Simulation summary

a single Bi adatom at an A step (with a square microfacet) of Hf(0001) was studied in transition-state theory on RPBE with PBEsol's prefactor (remark: the same calculation in r2SCAN+rVV10 missed its lab check on barriers; the slab's magnetism may be an artefact), where its rate per path of descending the step by a hop (25 °C) equals 4.1 s⁻¹, its rate per path of descending the step by a hop (100 °C) equals 780 s⁻¹, its rate per path of descending the step by a hop (250 °C) equals 310000 s⁻¹ and its rate per path of descending the step by a hop (400 °C) equals 8.6e+06 s⁻¹.